{"compound": "Au2PdSb2Sn2(110) surface", "space_group": "No. 12", "system": "11.8-Å-thick slab", "method": "r²SCAN+SOC", "D(E) averaged from about 0.2 eV below to about 0.2 eV above E_F [states/eV per atom]": 0.355}
{"compound": "AgMgSn", "space_group": "No. 139", "system": "Pd_{Ag}, 1 in every 10 substituted", "method": "GGA-PBEsol", "D(E) averaged from about 0.4 eV below to about 0.4 eV above E_F [states/eV per atom]": 0.354}
{"compound": "Cr2NiS4", "space_group": "No. 227", "method": "PBEsol+DMFT", "largest local d moment surviving at long times in the paramagnet [μB]": 2.714, "max. instantaneous d moment [μB]": 3.062}
{"compound": "Ga11Ti4Zn", "space_group": "No. 99", "method": "HSE06 hybrid DFT", "K_0 [GPa]": 111}
{"compound": "AlCHf3", "space_group": "No. 63", "method": "PET-OMat-S (machine-learned potential)", "Voigt–Reuss–Hill shear modulus [GPa]": 83.99, "Hill-averaged Young's modulus [GPa]": 209.4, "largest normal-mode wavenumber at the simulation cell's Brillouin-zone center [1/cm]": 577.6, "Poisson's ratio (Voigt–Reuss–Hill average)": 0.247, "polycrystalline longitudinal sound velocity [km/s]": 4.773, "transverse sound velocity v_t of the polycrystalline aggregate [km/s]": 2.768}
{"compound": "ordered CdS0.5Se0.5", "space_group": "No. 25", "system": "Hg_{Cd} (site 5 of 6), 1 in every 16 substituted", "method": "GGA-PBEsol", "ΔE_sub [eV]": 0.8}
{"compound": "AlLa2Si(110) surface", "space_group": "No. 11", "system": "10.0-Å-thick slab", "method": "r²SCAN+SOC", "remark": "doubtful: it includes the strain energy of another functional's geometry", "surface energy σ [J/m2]": 1.1}
{"compound": "AgAu2Cu2Ni4", "space_group": "No. 8", "method": "HSE06 hybrid DFT", "remark": "doubtful: it includes the strain energy of another functional's geometry", "enthalpy of formation [eV/atom]": 0.0}
{"compound": "GeHf2Sb", "space_group": "No. 160", "system": "neutral N_{i}, simulation box of 28 atoms", "method": "r2SCAN meta-GGA", "maximum atomic displacement in the host lattice [Å]": 0.218}
{"compound": "rutile-type O2Ru", "system": "Si_{O}, 1 in every 16 substituted", "method": "MS2", "D(E) averaged from about 0.4 eV below to about 0.4 eV above E_F [states/eV per atom]": 0.589}
{"compound": "GeHfTi", "space_group": "No. 129", "system": "neutral Ti_{Ge}, vs. pure elements, 24 atoms/cell", "method": "HSE06 hybrid DFT", "remark": "doubtful: it includes the strain energy of another functional's geometry", "energy of formation [eV]": 3.8}
{"compound": "Al5Ni", "system": "(110) thin film, thickness of about 8 Å, with substitution of the outermost Al by Cu", "method": "MS-B86bl", "theoretical electronic band gap [eV]": 0.0}
{"compound": "MnAu2Al", "space_group": "P4/mmm", "system": "Re substituting for Mn, 1 in 8", "method": "PBEsol+DMFT", "remark": "not the ground state", "largest local d moment surviving at long times in the paramagnet [μB]": 3.757, "max. instantaneous d moment [μB]": 3.858}
{"compound": "AgK2Se4V(100) surface", "space_group": "No. 70", "system": "7.3-Å-thick slab", "method": "DFT-LDA", "theoretical electronic band gap [eV]": 0.0}
{"compound": "ilmenite-type O3SnZn(10-11) surface", "space_group": "No. 148", "system": "4.4-Å-thick slab", "method": "r2SCAN meta-GGA", "surface energy σ [J/m2]": 1.8}
{"compound": "Cd2EuSb2(0001) surface", "space_group": "No. 164", "system": "7.4-Å-thick slab", "method": "GGA-PBEsol", "DOS spin polarization near E_F [%]": 94.53, "largest on-site spin moment [μB]": 6.897}
{"compound": "CaO5Se2(001) surface", "space_group": "No. 15", "system": "10.7-Å-thick slab", "method": "HSE06 hybrid DFT", "surface energy σ [J/m2]": 0.2}
{"compound": "Cu2SiS3", "space_group": "Cmc21", "system": "Co substituting for Si, 25% Co", "method": "GGA-PBEsol", "remark": "doubtful: the moment doesn't fit the electron count, so bands are partly filled on this k-mesh", "total spin magnetic moment of the cell [μB]": 1.437, "largest on-site spin moment [μB]": 1.117}
{"compound": "Au2Al", "space_group": "Cmc21", "system": "(010) surface, 8.9 Å film", "method": "GGA-PBEsol", "D(E) averaged from about 0.2 eV below to about 0.2 eV above E_F [states/eV per atom]": 0.382}
{"compound": "CuSc2Y", "space_group": "No. 63", "method": "mBEEF", "remark": "doubtful: it includes the strain energy of another functional's geometry", "enthalpy of formation [eV/atom]": -0.1}
{"compound": "Fe4NiPd2Pt2(100) surface", "space_group": "No. 12", "system": "5.4-Å-thick slab", "method": "EAM (force field)", "surface energy σ [J/m2]": 2.2}
{"compound": "CuTaTiV3", "space_group": "No. 160", "method": "SG4", "D(E) averaged from about 0.4 eV below to about 0.4 eV above E_F [states/eV per atom]": 1.194}
{"compound": "In8N3P2As3", "space_group": "Pm", "system": "S substituting for P (site 2 of 2), 1 in 4", "method": "PET-MAD-S 1.6 (machine-learned potential)", "ΔE_sub [eV]": -1.1}
{"compound": "Rh3Sc(111) surface", "space_group": "No. 221", "system": "4.5-Å-thick slab", "method": "HSE06 hybrid DFT", "theoretical electronic band gap [eV]": 0.0}
{"compound": "Co3FeGa2(110) surface", "space_group": "No. 123", "system": "4.0-Å-thick slab", "method": "HSE06 hybrid DFT", "theoretical electronic band gap [eV]": 0.0}
{"compound": "MoSiTi(001) surface", "space_group": "No. 62", "system": "8.0-Å-thick slab", "method": "GGA-PBEsol", "work function φ [eV]": 4.6}
{"compound": "KTi2F7", "space_group": "Cmmm", "method": "HSE06 hybrid DFT", "D(E) averaged from about 0.4 eV below to about 0.4 eV above E_F [states/eV per atom]": 0.000, "largest on-site spin moment [μB]": 0.803}
{"compound": "Cu7In6(10-11) surface", "space_group": "No. 166", "system": "8.9-Å-thick slab", "method": "AM05", "remark": "doubtful: it includes the strain energy of another functional's geometry", "surface energy σ [J/m2]": 1.0}
{"compound": "BMg3N3", "space_group": "No. 123", "method": "SCAN+rVV10", "theoretical smallest valence-to-conduction band gap at the same k-point [eV]": 0.846}
{"compound": "Mo2N4TiV", "space_group": "No. 187", "method": "HSE12", "theoretical electronic band gap [eV]": 0.0}
{"compound": "Be2MgS5Zn2", "space_group": "No. 160", "method": "r²SCAN+D3(BJ)", "remark": "doubtful", "conduction-band effective mass [m_0]": 0.43}
{"compound": "AlCaMgZn2", "space_group": "No. 119", "method": "r2SCAN meta-GGA", "volume [Å³/atom]": 21}